Simulation summary

1. the gas-phase protolysis Mo(CH3O)F5 + CH3OH → Mo(CH3O)2F4 + HF: PW6B95-D3(BJ)//ωB97X-D3(BJ) (remark: the same calculation in ωB97M-V missed its lab check on activation energies) activation enthalpy ΔH‡ at 298 K for the singlet pathway from isolated reactants 36.2 kJ/mol
2. o-hafnia [Pca2$_1$], Sr–Ta defect pair (SrHf–TaHf), charge 0, spin 1/2, about C1 symmetry, nucleus: Hf with 7 O at 2.02 to 2.25 Å, 2.08 Å from the atom with the most spin: DD-PBE0 on HSE06 geometries (remark: this charge is never the stable one; the electron may be partly the host's own; the isotropic part lacks core polarization) A$_{iso}$(¹⁷⁷Hf) -24.5 MHz, axial part (A∥ − A$_{iso}$)/2 of the ¹⁷⁷Hf hyperfine tensor -0.82 MHz
3. amorphous indium gallium oxide with an atomic In:Ga ratio of 2:1, O atom (bonded to 2 In and 1 Ga at 1.87 to 2.14 Å) (the higher in coupling of 2 such), quenched sample no. 8, free of defects: HSE06 on r²SCAN geometries (remark: such values missed their lab check; a learned potential made the glass) ¹⁷O quadrupole coupling C_Q (eQV_zz/h) 4.10 MHz
4. adsorbed CH$_3$CH$_2$OH → adsorbed CH$_3$CH$_2$O + adsorbed H on Ru(0001) bearing 3.1 Me-amd ligands per nm², 1.59 nm² cell, Me-amd: N,N'-dimethylacetamidinate: harmonic transition-state theory on optB88-vdW//rev-vdW-DF2 (remark: the same calculation in rev-vdW-DF2 missed its lab check on clean surfaces' barriers; any barrier to entering the layer is left out) decadic logarithm of the reactive sticking coefficient at 300 °C in the absence of blocking by the layer -5.2
5. cobalt monosilicide [P2$_1$3], Cl at a vacancy trap on the Si sublattice, Cl with 7 Co and 3 Si neighbors, including Si vacancy formation, chemical potentials from gaseous Cl$_2$ for Cl and the pure element for Si: RPBE on rescaled r²SCAN geometries (remark: not checked against measurements) dissolution energy neglecting zero-point vibrations 4.63 eV, solution energy E$_{sol}$ with r²SCAN ZPE 4.66 eV
6. alpha-cristobalite SiO$_2$ (101) surface carrying 4.9 × 10¹⁴ single silanols/cm², band of the antisymmetric C-H stretch of CH3 bonded to Si (6 modes per cell) at the reacting site before the step O-SiMe3* + AlCl3 → O-AlCl2* + SiMe3Cl (earlier: SiMe3(NMe2) binds at O-H and loses NMe2 as HNMe2), cell covering 1.6 square nanometres: rev-vdW-DF2 (remark: such values missed their lab check in r2SCAN+rVV10) intensity-weighted band centre (harmonic) 3010 cm-1
7. Os$_2$Al$_3$ [I4/mmm]: RPBE on rescaled r²SCAN geometries (remark: not checked against measurements) bulk Sharvin conductance per unit area in the [110] direction at 300 K 0.557 ×10¹⁵ S/m²
8. rock-salt Zn$_{0.67}$Mg$_{0.33}$O with 12.5% La substitution and 6.25% compensating cation vacancies (both per cation site), fully relaxed, single Zn$_{23}$Mg$_{16}$La$_6$O$_{48}$ SQS: HSE06 on r²SCAN+rVV10 geometries (remark: not checked against measurements) VBO vs. wurtzite phase, anion-site alignment -0.03 eV, CBO with respect to the wurtzite phase (anion-aligned, positive if higher than in wurtzite) 0.46 eV
9. the gas-phase dissociative ionization e⁻ + SbMe2(OSiMe3) → SbMe2 + OSiMe3⁺ (rearranged) + 2 e⁻: ωB97M-V//ωB97X-D3(BJ) (remark: not checked against measurements) E$_{th}$ (thermochemical, 0 K) 9.64 eV
10. H-terminated diamond(100)-(2×1), one H per dimer atom, etch step (*C)2(*CH)CH + NF2(g) → (*C)2(*CH)C• + NHF2(g) (NF2• taking H), computational cell spanning 1.01 nm² in the surface plane: transition-state theory on RPBE//r²SCAN+rVV10 (remark: r2SCAN+rVV10 missed its lab check on barriers; semilocal DFT tends to lower or remove radicals' barriers; the products lie above the transition state) log10 of the reaction rate per free site in s⁻¹ from the gas phase at 1 Torr and 25 °C -16.9, log10 of the reaction rate per free site in s⁻¹ from the gas phase at 1 Torr and 250 °C -8.6, log10 of the reaction rate per free site in s⁻¹ from the gas phase at 1 Torr and 600 °C -4.0
11. vacant arsenic site near the boundary between the HfO$_2$ overlayer and gallium-terminated GaAs(001), 1.8 Å into the GaAs from interface 1, the upper cation-terminated (001) face of GaAs against HfO$_2$, site bonded to 4 Ga: HSE06 (remark: one site in one model) net spin moment of the cell at charge 0 1 μB, R$_{min}$(Ga-Ga) across the vacancy (charge 0) 2.72 Å, maximum on-site spin moment from Hirshfeld partitioning, on Ga, charge state 0 0.34 μB
12. amorphous Al$_2$O$_3$ bearing 7.2 OH groups per square nanometer, N atom (bonded to 2 C and Zr, and to Al of the surface) of intact adsorbed Zr(NMe2)4, surface concentration Γ = 0.45 nm⁻²: r²SCAN ΔSCF on r²SCAN+rVV10 geometries (remark: its lab check passed, but had no case like this; one small patch, and a learned potential made the glass; the surface is metastable, as it has a lower form; at best metastable, as a reacted form is lower) binding energy E$_b$ of the nitrogen 1s level with respect to the vacuum level of the surface without adsorbates (calibrated to one measured line) 403.30 eV
13. a-In–Ga–Zn–O with cation ratio In:Ga:Zn = 5:1:3, O atom (bonded to 1 In and 3 Zn; 2.96 Å from the defect) at an O vacancy holding two H (charge +2; as one H on metal and a hydroxyl; the missing O was bonded to 2 In, 1 Ga and 1 Zn; nearest metals In at 2.2 Å, Zn at 2.2 Å, In at 2.3 Å, Ga at 2.3 Å and In at 3.4 Å): r2SCAN (remark: such values missed their lab check; a learned potential made the glass) ¹⁷O quadrupole coupling C_Q (eQV_zz/h) -1.67 MHz, η$_Q$ 0.69
14. amorphous In-Ga-Zn oxide (In:Ga:Zn = 2:3:1), Ga atom (bonded to 4 O; 3.08 Å from the defect) at an O vacancy holding two H (charge 0; as two H on metals; the missing O was bonded to 2 In and 2 Ga; nearest metals Ga at 2.2 Å, In at 2.3 Å, In at 2.4 Å, Ga at 2.5 Å and In at 3.4 Å): HSE06 on r²SCAN geometries (remark: such values missed their lab check; a learned potential made the glass) NQCC C_Q for Ga-71 13.4 MHz
15. gaseous Hf(OMe), name: methoxohafnium: binary-encounter-Bethe (BEB) theory on Hartree-Fock orbitals with an ωB97M-V threshold (remark: not checked against measurements; its ionization threshold is unsure) Maxwellian-averaged ionization rate coefficient at an electron temperature of 2 eV 2.9e-15 m³/s, Maxwellian-averaged ionization rate coefficient at an electron temperature of 5 eV 3.9e-14 m³/s
16. monoclinic HfO2(010) between Mo(110) electrodes with 5.6 more O per nm², Mo atom (bonded to 1 N at 1.90 Å and 10 Mo at 2.59 to 3.36 Å; bonded to the added N; in the electrode's outer plane) at N on O's site (1.7 Å into the monoclinic HfO2(010) from the electrode's outer plane) in a stack: r2SCAN (remark: one small model of the interface) Bader charge on Mo in the ground state 0.41 e
17. IM3 in the aqueous-phase reaction of HF$_2$⁻ with the Zr-O bond of Zr(OH)$_3$-OZr(OH)$_3$ (ZrO$_2$ cluster model), 1 further explicit water, etchant at 1 mol/L, a path on which the metal first binds the new group; at this point: with the bond whole and a new group other than water on the metal: ωB97M-V/SMD//B3LYP-D4 WBI(Zr–O_leaving) 0.48, intrinsic atomic orbital (IAO) charge on the Zr center 1.79 e, partial charge on the leaving oxygen from intrinsic atomic orbital analysis -0.83 e
18. single Nb atom adsorbed at an A-type, square-microfaceted step of Cu(111): r²SCAN+rVV10 (remark: this method missed its lab check on metal adatoms; the adatom is metastable, as it's lower once it enters or rearranges the surface) E$_{ads}$ at the step foot (vs. free atom, negative = bound) -4.548 eV
19. amorphous indium gallium oxide with an atomic In:Ga ratio of 1:2, In atom (bonded to 6 O; 3.89 Å from the defect) at an O vacancy holding one H (charge -1; as H on metal; the missing O was bonded to 2 In and 1 Ga; nearest metals In at 1.6 Å, Ga at 1.8 Å, In at 2.5 Å, Ga at 3.1 Å and Ga at 3.3 Å): LAK on r²SCAN geometries (remark: such values missed their lab check, which had only other elements; a learned potential made the glass; metals trap two of the electrons, and in HSE06 such forms are almost never as stable as charge +1) ¹¹⁵In NQCC (C_Q) -147 MHz
20. 4H-silicon carbide [P6$_3$mc], Tc atom occupying a Si lattice site (TcSi), 4H polytype, charge +1, spin 1, on the quasi-cubic site of Si, about C3v symmetry, nucleus: C with 4 Si at 1.88 to 1.89 Å, 4.81 Å from the atom with the most spin, mean of 3 alike: PBEsol on HSE06 geometries ¹³C isotropic hyperfine parameter a$_{iso}$ 1.38 MHz, anisotropic ¹³C HFC A$_{aniso}$ (A∥ = A$_{iso}$ + 2A_aniso) 0.46 MHz, ∫(ρ↑ − ρ↓) dV over the atom's Voronoi cell 0.006 electrons
21. GaN (10-10) surface, otherwise clean, reaction Al(CH3)2* + H* → AlCH3* + CH4(g) (elimination from an adsorbed fragment; the group's CH3 leaves with the other site's H) at two bonded surface atoms (Ga-H and N-Al(CH3)2), cell cross-section 1.32 nm² parallel to the surface: HSE06-D3(BJ)//r²SCAN+rVV10 (remark: not checked against measurements; the surface rearranged as it relaxed) reaction barrier referenced to the starting point of the path 2.33 eV, reverse barrier from the adsorbed products 1.25 eV
22. reaction H$_3$PO$_4$ + Hf(OH)$_3$(OHfF$_3$) → P(O)(OH)$_2$(OHfF$_3$) + Hf(OH)$_4$ in aqueous solution, 1 M undissociated species in pure water, implicit solvent only: ωB97M-V/C-PCM//B3LYP-D4 (remark: checked against only a few measurements) ΔG$_{rxn}$ at 25 °C 19.1 kJ/mol
23. GeS$_2$ in the amorphous state, reaction Ge-S + H2S → Ge-SH + H-S of one molecule with one Ge-S bond, transition structure for scission of a representative 2.21 Å bond in a 98° Ge–S–Ge bridge, target Ge bound to 4 S, departing S to 2 Ge: r²SCAN+rVV10 (remark: a learned potential made the glass) atoms-in-molecules (AIM) charge on the Ge undergoing attack 1.30 e, q$_{Bader}$(leaving S) -0.64 e, Bader charge on the S atom of the molecule -0.27 e, Bader charge of the transferred hydrogen 0.25 e
24. baddeleyite (zirconium dioxide), Cl–vacancy defect pair (ClO–VO), charge 0, spin 1/2, on the O site with 3 Zr at a mean 2.09 Å and the O site with 3 Zr at a mean 2.09 Å, about C1 symmetry, nucleus: Zr with 6 O at 2.03 to 2.32 Å, 4.01 Å from the atom with the most spin: DD-PBE0 on HSE06 geometries (remark: hardly checked against measurements for such a metal; much of the isotropic part may be the PAW potential's error; the isotropic part is numerically unsure by about 3 MHz; the orbital term is left out, and may be large; the isotropic part lacks core polarization) ⁹¹Zr isotropic hyperfine coupling constant 14.7 MHz